Calculated properties

Within ωB97M-V/SMD//B3LYP-D4, the first transition state in the aqueous cleavage of the Si-O bond of SiF3-OGe(OH)3 (a cluster model of SiGe's oxide) by water (helped by H3PO4) (3 further explicit waters, etchant at 1 mol/L, associative path; at this point: Si-O forms) is found to have a WBI(Si–O_leaving) of 0.77, an IAO net charge q(Si) of the central atom of 2.06 e, a net atomic charge of the leaving O from IAO population analysis of -0.98 e and a WBI(Si–O, forming) of 0.22.